First-principles data

Hf2TlC (space group P63/mmc)
functional: DFT-r2SCAN
density: 13.43 g/cm³
energy above competing phases: -44 meV/atom
cohesive energy: 6.37 eV/atom
states at Fermi level: 0.23 per eV per atom
experimental value: density 13.65 g/cm³ (M2AX (211 MAX phase), theoretical density from lattice parameters)